Computed values

Q: What does HSE06 give for BiAuCaSr (F$\bar{4}$3m)?
A: The calculated band-gap energy is 0.40 eV.

Task: estimate the LDA result for GaCoRe$_2$ (F$\bar{4}$3m).
Answer: calculated band-gap energy 0.00 eV

Q: What does MGGAC give for CsLiZnF6 (P312)?
A: The calculated band-gap energy is 0.00 eV.

Task: estimate the PBEsol+DMFT result for Ni$_2$YSiP (Fmm2).
Answer: calculated band-gap energy 0.00 eV